DFT results

[HSE06 at r2SCAN's lattice] 4H-SiC, carbon self-interstitial, 4H polytype, charge 0, Cs symmetry, local vibrational mode: the 3rd highest of 4, mostly of atoms other than the defect's C (remark: the ground state's spin is unsure): harmonic vibrational frequency = 1034 cm⁻¹
[rev-vdW-DF2] α-cristobalite SiO2(101) surface with 4.9 single silanol groups per nm², band of the umbrella of CH3 bonded to O (mixed with the antisymmetric deformation of CH3 bonded to O; 3 modes per cell) at the reacting site after the step O-H* + Si(nPr)(OMe)3 → O-Si(nPr)(OMe)2* + MeOH, 1.6 nm² supercell (remark: such values missed their lab check in r2SCAN+rVV10; the product may have lower forms): ω_harm (intensity-weighted mean) = 1432 cm⁻¹
[ωB97X-D3(BJ)] gaseous AsOBr2⁺, singlet, rearranged, cation of: dibromooxoarsenic: harmonic frequency ω_1 (of 6 modes, lowest first) = 89 cm⁻¹, harmonic frequency ω_2 (of 6 modes, lowest first) = 171 cm⁻¹, harmonic frequency ω_3 (of 6 modes, lowest first) = 245 cm⁻¹, harmonic frequency ω_4 (of 6 modes, lowest first) = 376 cm⁻¹, harmonic frequency ω_5 (of 6 modes, lowest first) = 526 cm⁻¹, harmonic frequency ω_6 (of 6 modes, lowest first) = 900 cm⁻¹
[r2SCAN+rVV10] bare α-Al2O3(0001), band of the rock of CH3 bonded to N (the 2nd highest in wavenumber of 3 such; one mode per cell) at the reacting site after the step SiMe3(NMe2) → SiMe3* + NMe2*, 1.4 nm² cell (remark: such values missed their lab check in r2SCAN+rVV10; the product may have lower forms): harmonic frequency = 1156 cm⁻¹, ω_harm (D in place of H) = 932 cm⁻¹